Calculated properties

At the r2SCAN level, an additional C atom in a-W₄N (in one cell, at the highest saddle of the easiest endless path, with nearby atoms W 1.93, W 1.98, W 2.18, W 2.23, W 2.36 Å away) (remark: a learned potential made the glass) shows an imaginary vibrational frequency of C in the fixed host (lowest of three modes) of 205 cm⁻¹, a vibrational frequency of C in the fixed host (middle of three modes) of 519 cm⁻¹ and a vibrational frequency of C in the fixed host (highest of three modes) of 952 cm⁻¹.